First-principles data

CaAuSi (P4/nmm), on the lattice of CaRhSi; PBEsol; resistivity at 300 K 44.0 μΩ cm